Simulation summary

ordered SrMg0.25Zn0.75Ge in C2/c / DFT-PBEsol / volume: 24.4 Å³/atom
TiRu3 in Pm-3m / DFT-PBEsol / volume: 13.8 Å³/atom
Li2MgGeSe4 in I-42m / N12 / volume: 23.7 Å³/atom
K6H2ClF3 in Cm / DFT (r2SCAN) / volume: 21.9 Å³/atom
CsTaCl3 (cesium tantalum chloride) in P63/mmc / DFT-PBEsol / volume: 26.4 Å³/atom
Sr2SnPtO6 (strontium tin platinum oxide) in Fm-3m / rSCAN / volume: 12.8 Å³/atom
Ba3IrO6 (barium iridium oxide) in Fm-3m / DFT (r2SCAN) / volume: 17.1 Å³/atom
BaSr2ZnTe4 (barium strontium zinc telluride) in P2/m / DFT-PBEsol / volume: 35.1 Å³/atom